First-principles data

Formula, System, Method, Remark, Result
a free-standing (101) film of 4 cation layers cut from tetragonal (P42/nmc) HfO2, "indexed on a 3.6 × 3.6 × 5.2 Å cell, bare", r²SCAN+rVV10, not checked against measurements, "distance between cation planes 1 and 2, counting inward from the surface (average of top and bottom faces) 2.874 Å; distance between cation planes 2 and 3, counting inward from the surface (average of top and bottom faces) 2.923 Å"
one Fe adatom on unsupported graphene with a tri-vacancy, -, HSE06+rVV10 on r²SCAN+rVV10 geometries, the same calculation in r2SCAN+rVV10 missed its lab check, "E_bind at the most favourable binding site, free-atom reference, positive when bound 5.78 eV; lowest-energy-site energy with respect to an adatom on the pristine monolayer -5.64 eV"